tetragonal HfZrSiGeO$_8$ [I$\bar{4}$, #82], +2.25% [110]/[001] shear strain by PBE0@PBE => theoretical direct gap E$_g$,dir 7.029 eV